[r²SCAN] AuPd3La2Sb4 in C222, Si_Sb defect (site 2 of 3), site fraction 1/12: density of states within about 0.4 eV of the Fermi level = 0.356 states/eV per atom